First-principles data

Crystal  Symmetry  Case  Functional  Ionization potential (IP) [eV]
(100)-oriented orthorhombic Si3C2Ge surface  Imm2  9.4 Å thick  PBEsol  5.31